[r2SCAN+rVV10] Zr(SeO3)2 (P2_1, monoclinic): bulk modulus B = 32 GPa
[hybrid DFT (HSE06)] MgSnP2 (I-42d): calculated direct band gap = 2.15 eV
[DFT (r2SCAN)] Li2CrTi9N12 (Cmmm, orthorhombic): shear modulus = 196 GPa, tensile modulus = 468 GPa
[r2SCAN+rVV10] Y4BiMgSe4 (I4/m, tetragonal), (001)-oriented surface: surface energy = 0.70 J/m²
[DFT (r2SCAN)] Nb5In2Si (I4/mcm): ΔEf = -0.28 eV atom⁻¹
[DFT (r2SCAN)] Bi2Ti2O7 (P3_1, trigonal): volume = 13.0 Å³/atom
[DFT (r2SCAN)] delta′-LiAl3 (Pm-3m, cubic), (100)-oriented surface: surface energy = 1.02 J/m²
[DFT (r2SCAN)] BeSiO3 (Ibam, orthorhombic): calculated direct band gap = 6.54 eV
[DFT (r2SCAN)] In2TeSe4 (I4/m, tetragonal): ε_elec from r2SCAN = 9.05
[DFT (r2SCAN)] BeGeAs2 (Pmc2_1, orthorhombic), (010)-oriented surface: ionization energy = 5.10 eV
[DFT (r2SCAN)] NaAg7Ta8O24 (Pm, monoclinic): bulk modulus B = 170 GPa
[rev-vdW-DF2] SnAs2S2 (R-3m): crystal density = 4.82 g/cm3, energy relative to competing phases = 19 meV/atom, Fermi-level density of states = 0.21 per eV per atom
[DFT (r2SCAN)] MnIrSn (F-43m): crystal density = 10.52 g/cm3, energy relative to competing phases = 24 meV/atom, E_coh = 4.87 eV atom⁻¹, Fermi-level density of states = 0.42 per eV per atom
[r2SCAN+rVV10] In2Se3 (C2, monoclinic): total magnetic moment per atom = 0.00 μ_B/atom
[hybrid DFT (HSE06)] MgAgP (F-43m, cubic), carriers: electrons: smallest HSE06 direct gap between the first and second conduction bands near the band edge (up to 5 eV) = 2.92 eV
[DFT (r2SCAN)] TlCuPTeSe2 (P2_1/c, monoclinic): volume = 27.8 Å³/atom
[Meep, on r2SCAN with the gap of HSE06] Mg5Ag2Sb4 (P-42m, tetragonal): wire-grid extinction ratio (ER) at λ = 365 nm = 51.0 dB, wire-grid transmission for the passed polarisation at 365 nm = 53 %
[r2SCAN+U] Mg8Ni3Mn2O13 (P-1, triclinic), (21-2)-oriented surface: surface energy = 1.03 J/m²
[SCAN, at 0 K, by one route] BaSr4Ti8Sn3O24 (Pmm2, orthorhombic): spontaneous electric polarisation (Ps) = 112.5 μC cm⁻²
[r2SCAN+rVV10] TlSbTe2 (R-3m): total magnetic moment per atom = 0.00 μ_B/atom
[strained cells' stresses (r2SCAN)] SnGeTe2 (P2/m): input longitudinal modulus for the AMSET calculation = 36 GPa
[hybrid DFT (HSE06)] AgTa3O8 (Ibam): calculated direct band gap = 3.80 eV, calculated Eg (with SOC) = 3.75 eV, crystal density = 9.74 g/cm3, energy relative to competing phases = 21 meV/atom
[r2SCAN with the gap of HSE06, with independent particles] GaVO4 (P2/c, monoclinic), gap: HSE06, wavelength: 193, period: 100, width: 30, height: 150: 193 nm refractive index (RI) of the film = 2.19, imaginary part of the film's refractive index at 193 nm = 1.18
[DFT (r2SCAN)] Y5RhAu9 (I4, tetragonal): ρ(300 K) = 16.9 μΩ-cm
[DFT (r2SCAN)] Lu3ZrN4 (Cmmm): charge-current spin polarization Pj (majority spin positive) = 0.00 %, lowest intraband plasma frequency over all polarization directions = 4.88 eV, max. eigenvalue of the ωp tensor = 5.15 eV, resistivity scaling figure of merit ρ0 × λ = 18.2 10⁻¹⁶ Ω m², resistivity times electron mean free path along the axis where the product is smallest = 17.5 10⁻¹⁶ Ω m², resistivity times electron mean free path along the axis where the product is largest = 19.6 10⁻¹⁶ Ω m²
[optB86b-vdW] CaAuI (P-3m1, trigonal): volume = 32.1 Å³/atom
[r2SCAN with the gap of HSE06, with independent particles] MgAu2O4 (I41): imaginary part of the film's refractive index at 193 nm = 1.39, 193 nm refractive index (RI) of the film = 2.04
[DFT (r2SCAN)] Y2W3O12 (P-1, triclinic): shear modulus = 34 GPa, tensile modulus = 90 GPa
[r2SCAN+rVV10] HfZrSe2 (P-6m2): crystal density = 8.96 g/cm3, E_coh = 5.72 eV atom⁻¹, Fermi-level density of states = 0.173 per eV per atom
[Boltzmann equation in r2SCAN] CuAu-ordered CuInS2: proportion of κL due to wave-like phonon tunnelling at room temperature (Boltzmann equation, r2SCAN) = 0.68 %, ratio of largest to smallest principal lattice thermal conductivity at room temperature from the phonon Boltzmann equation at the r²SCAN level = 1.17, worst-direction phonon thermal conductivity kph at room temperature (Boltzmann transport, r2SCAN) = 8.54 W/m·K, average phonon broadening relative to mode frequency at room temperature from the BTE with the r2SCAN functional = 1.80 %, directionally averaged lattice thermal conductivity κL at room temperature from the r2SCAN phonon BTE = 9.52 W/m·K; vs lab value: CuInS2 (chalcopyrite, I-42d): thermal conductivity 0.037 W/(cm K)
[DFT (r2SCAN)] VCr3SiB4 (Imm2), spin-orbit: if heavy: electrical resistivity due to phonon scattering at room temperature along the least resistive direction = 20.56 μΩ-cm, ρ_max/ρ_min over crystal directions = 1.88, phonon-limited resistivity at 77 K from the Ziman formula (r2SCAN, including any spin-orbit correction) = 1.35 μΩ-cm, temperature coefficient of the phonon-limited resistivity at room temperature (r2SCAN, with any spin-orbit correction) = 0.463 % per K, electron transport relaxation time τtr at room temperature (Drude model, r2SCAN, incl. any SOC correction) = 17.8 fs, plasma frequency (r2SCAN, with any SOC correction) = 3.05 eV
[r2SCAN+U] BaFe2O4 (P6_3, hexagonal): crystal density = 4.61 g/cm3, energy relative to competing phases = 12 meV/atom; vs lab value: BaFe2O4 (hexagonal, P63/mmc): density 4.78 g/cm³ (298 K, X-ray)